Computed values

Mn3Cr2Fe3Co3Si5 (R3m, #160) by MACE-MPA-0 (machine-learned potential) → B0 177 GPa
LaSnO (P4/nmm, #129) by PBEsol → B0 67 GPa